Compound & Symmetry & Theory & Result \\
\hline
Ba-Zn-Ag-Al compound Ba4ZnAg2Al & Cm, No. 8 & r²SCAN & DOS within ~0.4 eV of EF 0.890 states/eV per atom; energy relative to the Pmm2 ordering with 50% unlike pairs -0.683 meV atom⁻¹ \\
SnPb4S2Te3 & I4mm, No. 107 & HSE06 & calculated direct band gap 0.331 eV \\